Simulation summary

A hydroxyl's O at interstitial H (charge -1; with two electrons trapped on metals) in amorphous InGaZnO4 quenched at 3 K/ps was studied in LAK on r2SCAN geometries (remark: such values missed their lab check; a learned potential made the glass; some sites may ionize in a larger cell; some sites aren't minima in HSE06; most sites include a lasting rearrangement of the glass; most sites are probably less stable than at charge +1), where its absolute value of C_Q(¹⁷O), averaged over 28 sites equals 5.71 MHz, its smallest absolute ¹⁷O quadrupole coupling constant C_Q among 28 sites equals 3.33 MHz, its max abs(C_Q) of ¹⁷O over 28 sites equals 7.85 MHz, its 1σ dispersion in the magnitude of C_Q (e²qQ/h) for ¹⁷O over 28 sites equals 1.12 MHz, its average magnitude of C_Q = e²qQ/h for ¹⁷O over the 3 sites with a bonding environment of 1 Ga and 1 Zn equals 6.31 MHz and its average magnitude of C_Q = e²qQ/h for ¹⁷O over the 3 sites with a bonding environment of 2 In and 1 Zn equals 4.77 MHz.